First-principles data

Calculations on Y5Si3 in P63/mcm with r2SCAN meta-GGA yield a phonon-limited resistivity at 300 K along the best direction in r2SCAN, with any correction for spin-orbit coupling of 128.56 μΩ cm.
Calculations on Cs2Cu2SnSe4 in Ibam (temperature: 300) with Boltzmann equation in PET-MAD, on a structure that the potential relaxed and DFT didn't yield a mean width of the phonons, as a share of their frequency, at 300 K by the Boltzmann equation in a learned potential of 17.10 %.
With r²SCAN, with independent particles, we obtain for CaDy3Ni6P6O2 in P4mm (gap: HSE06, wavelength: 193, period: 100, width: 30, height: 150) a film's refractive index n at 193 nm of 2.03 and a film's extinction coefficient k at 193 nm of 1.30.
With MPB, on r²SCAN with the gap of G₀W₀@r²SCAN, we obtain for LiMg2Be8AlN8 in C2/m (gap: G0W0) a shortest wavelength at which a waveguide's dispersion is anomalous of 473 nm.